Compound; Case; Functional; Remark; Total dipole moment [D]
gaseous RhH(acac)(cod)Cl; acac: acetylacetonate, cod: 1,5-cyclooctadiene; ωB97X-D3(BJ); a species has a lower, rearranged form; 5.66